DFT results

PET-OMat-S (machine-learned potential) run on monoclinic In3BSb4 (Pm, No. 6) finished: polycrystalline shear modulus in the Voigt-Reuss-Hill approximation = 22.06 GPa, E_VRH = 56.72 GPa
DFT-r2SCAN run on germanium dichloride, 2D slab finished: ionisation energy = 7.17 eV
DFT-PBE run on TiTaS2Te2, 2D slab, -1% biaxial strain in its plane finished: workfunction = 4.53 eV
SCAN run on tetragonal PbCuH4 (P4/mmm, No. 123), on the lattice of PbCdH4 finished: DOS near EF (about ±0.2 eV) = 0.316 states/eV per atom